[r2SCAN+rVV10//rev-vdW-DF2] the reaction CCO* → CO* + C* on Ir(111) precovered with 3.9 CO per nm², 1.03 nm² cell (remark: the same calculation in rev-vdW-DF2 missed its lab check on clean surfaces' barriers): transition-state energy relative to the adsorbed reactant = 0.56 eV, E_a,rev (from separately adsorbed products) = 1.29 eV, difference in gas-referenced transition-state energy between the covered and clean surfaces (covered − clean) = 0.34 eV
[rev-vdW-DF2] the reaction CH2CHCHCH* → CHCHCHCH* + H* on Ru(0001) (remark: this method missed its lab check): transition-state energy relative to the adsorbed reactant = 0.32 eV
[RPBE//rev-vdW-DF2] decomposition of adsorbed Al(N(CH3)2)Br2 to surface-bound Al(N(CH3)2)Br and one Br adatom on the Al-terminated (110) surface of Al3Ta: transition-state energy relative to the adsorbed reactant = 0.44 eV, E_TS − E(gas-phase reactant) = -1.11 eV
[r2SCAN+rVV10//rev-vdW-DF2] CH3NH2* fragmentation step giving CH3* + NH2* on an Al3Sc(111) slab with an Al/Sc mixed termination (remark: the same calculation in rev-vdW-DF2 missed its lab check): transition-state energy relative to the adsorbed reactant = 1.94 eV, E_TS − E(gas-phase reactant) = 0.70 eV
[rev-vdW-DF2] *SiCH3 → *CH3 + *Si over Co(0001) (remark: this method missed its lab check): transition-state energy relative to the adsorbed reactant = 1.33 eV
[RPBE//rev-vdW-DF2] formation of NH2* and H* from NH3* on the Mo(110) slab with Cp preadsorbed at a surface density of 2.3 nm⁻², 1.75 nm² cell: transition-state energy relative to the adsorbed reactant = 0.76 eV, E_a,rev (from separately adsorbed products) = 1.61 eV
[optB88-vdW//rev-vdW-DF2] cleavage of adsorbed TaNF3 into adsorbed TaF3 and one N adatom on the N-terminated (10-11) face of epsilon-TaN (remark: the same calculation in rev-vdW-DF2 missed its lab check): transition-state energy relative to the adsorbed reactant = 3.98 eV
[RPBE//rev-vdW-DF2] SiH2F* → SiH2* + F* on the Mo/Si-terminated (110) surface of tetragonal MoSi2: transition-state energy relative to the adsorbed reactant = 0.89 eV
[rev-vdW-DF2] the reaction NHNH* → 2 NH* on N/Ti-terminated TiN(100) (remark: this method missed its lab check): transition-state energy relative to the adsorbed reactant = 1.61 eV, E_TS − E(gas-phase reactant) = -0.43 eV
[rev-vdW-DF2] cleavage of Si3H8* into SiH3SiH2* and SiH3* on MnP-type RhSi(011) terminated by Si (axis convention b < a < c) (remark: this method missed its lab check; it probably has a faster way to split; only an estimate, as no saddle converged): transition-state energy relative to the adsorbed reactant = 0.75 eV, E_TS − E(gas-phase reactant) = -0.36 eV
[r2SCAN+rVV10//rev-vdW-DF2] surface decomposition of MoOBr* to MoBr* + O* on the Si termination of Mo3Si(110) (remark: the same calculation in rev-vdW-DF2 missed its lab check): transition-state energy relative to the adsorbed reactant = 0.99 eV
[RPBE//rev-vdW-DF2] CH3N* -> CH3* + N* on PtSi(011) with Si termination, in the b < a < c setting (remark: the surface itself rearranges): transition-state energy relative to the adsorbed reactant = 2.37 eV
[rev-vdW-DF2] reaction Al(CH3CH(CH2)CH3)Cl* → Al(CH3CH(CH2)CH3)* + Cl* on Al-terminated θ-CuAl2(001) (remark: this method missed its lab check): transition-state energy relative to the adsorbed reactant = 0.43 eV
[r2SCAN+rVV10//rev-vdW-DF2] the reaction Rh(EtCp)(chd)* → Rh(EtCp)* + chd* on Rh(211), chd: 1,3-cyclohexadiene (remark: the same calculation in rev-vdW-DF2 missed its lab check; DFT didn't follow the whole path; the slab's lower magnetic state isn't used): transition-state energy relative to the adsorbed reactant = 0.15 eV, E_TS − E(gas-phase reactant) = -4.09 eV
[r2SCAN+rVV10//rev-vdW-DF2] surface decomposition of CH3CHCH* to CH3CCH* + H* on the Si termination of CoSi2(111) (remark: the same calculation in rev-vdW-DF2 missed its lab check): transition-state energy relative to the adsorbed reactant = 0.94 eV
[RPBE//rev-vdW-DF2] CCN* → CN* + C* on Si-terminated NbSi2(10-12) (remark: the surface itself rearranges): transition-state energy relative to the adsorbed reactant = 1.44 eV
[optB88-vdW//rev-vdW-DF2] the reaction SiClN(C(CH3)(NCH3))(CH3)* → SiN(C(CH3)(NCH3))(CH3)* + Cl* on Si-terminated IrSi(011) (axes b < a < c) (remark: the same calculation in rev-vdW-DF2 missed its lab check; the saddle has no imaginary mode on a rigid slab): transition-state energy relative to the adsorbed reactant = 0.58 eV
[RPBE//rev-vdW-DF2] IrF6(a) → IrF5(a) + F(a) on IrAl(110)-Al/Ir (remark: the surface itself rearranges; it probably has a faster way to split): transition-state energy relative to the adsorbed reactant = 0.00 eV, E_TS − E(gas-phase reactant) = -2.59 eV
[r2SCAN+rVV10//rev-vdW-DF2] MoO2Cl2(ad) → MoO2Cl(ad) + Cl(ad) on β-Mo2N(001) (Mo/N-terminated) (remark: the same calculation in rev-vdW-DF2 missed its lab check; it probably has a faster way to split; the top lies below the separated reactants or products): transition-state energy relative to the adsorbed reactant = 0.37 eV, E_TS − E(gas-phase reactant) = -5.67 eV
[rev-vdW-DF2] RuH(PF3)_ads → Ru(PF3)_ads + H_ads step on the Ru/Si-terminated surface of CsCl-type RuSi(110) (remark: this method missed its lab check): transition-state energy relative to the adsorbed reactant = 0.61 eV
[RPBE//rev-vdW-DF2] *CH4 → *CH3 + *H over Pt(111) (remark: the reactant is unbound in this method, so this means little): transition-state energy relative to the adsorbed reactant = 0.98 eV
[RPBE//rev-vdW-DF2] HCN(a) → CN(a) + H(a) on CoSi(100)-Co/Si: transition-state energy relative to the adsorbed reactant = 0.65 eV, E_TS − E(gas-phase reactant) = -0.02 eV
[RPBE//rev-vdW-DF2] the reaction Al(CH3CH(CH2)CH3)2(iPr-amd)* → Al(CH3CH(CH2)CH3)(iPr-amd)* + CH3CH(CH2)CH3* on Al/Co-terminated CoAl(110), iPr-amd: N,N'-diisopropylacetamidinate (remark: further bonds break past the saddle; the reactant is unbound in this method, so this means little): transition-state energy relative to the adsorbed reactant = 0.07 eV
[RPBE//rev-vdW-DF2] CH3OH(ads) → CH3(ads) + OH(ads) on δ-Ni2Si(100) with Ni termination, axes b < a < c: transition-state energy relative to the adsorbed reactant = 1.54 eV, E_TS − E(gas-phase reactant) = 1.20 eV